DFT results

Crystal	Space group	Case	Functional	Remark	Result
AlCu	-	film, in (100) orientation,, about 9 Å thick, with Pt for the outermost Al	PBE	-	calculated band gap 0.00 eV
pyrite-type PtSb2	Pa-3	(111) surface, 7.5 Å film	r²SCAN	doubtful: it includes the strain energy of another functional's geometry	surface energy 1.30 J/m²
1T-HfSe$_{2}$	-	2D form, 2 layers	LDA	-	ionization potential 5.64 eV
PtNi$_{5}$	Pmmm	-	PBE	-	net magnetic moment 0.60 μB per atom
SnGe$_{3}$Si$_{8}$	P3m1	-	PBE	-	lattice constant a 3.986 Å; lattice constant c 19.55 Å
MnFeCo$_{2}$	Immm	(010) facet, 8.1 Å film	PBE	-	mean distance to the nearest neighbour 2.424 Å; distance between the film's outermost nuclei 6.507 Å; shortest distance between two atoms 2.378 Å
Sc$_{2}$FeCoO$_{6}$	R3	-	r²SCAN	-	calculated band gap 0.70 eV
VSnS4	C2/m	sheet, 1 layer	rVV10	-	cleavage energy 0.41 J/m²